Calculations on La in place of Hf paired with a vacancy of O at the 180° domain wall on (100) in polar orthorhombic (Pca21) HfO2 (with the tetragonal pattern reversed and the polar layers in register, charge +1, defect at (0, 0, 0) and (-0.25, -0.25, 0.25) of the non-polar parent's cell, 3-fold O site, one defect per 51 Å² of wall) with HSE06 on r²SCAN+rVV10 geometries (remark: not checked against measurements; the wall slides freely from some places; the wall is held partway through a step, so it depends on the defects' spacing; uncorrected for its images' field, which can attract the wall) yield an E_bind (defect–wall, positive when attractive) of 1.182 eV. With PBEsol on r²SCAN+rVV10 geometries, we obtain for Zr in place of Hf at the 180° domain wall on (010) in polar orthorhombic (Pca21) Hf0.5Zr0.5O2 (with the tetragonal pattern kept and the polar layers in register, cations ordered in planes that alternate along c, at -1% biaxial strain across the polar axis, charge 0, defect at (0, 0, 0) of the non-polar parent's cell, one defect per 53 Å² of wall) (remark: not checked against measurements) an E_bind (defect–wall, positive when attractive) of 0.024 eV and an energy difference between the two domains (absolute value) of 0.000 eV.